Computed values

## HfNbAlC (space group #187)
PET-MAD-S 1.6 (machine-learned potential) results
E<sub>rel</sub> (reference: P-3m1 ordering, 0% unlike pairs): -20.82 meV/atom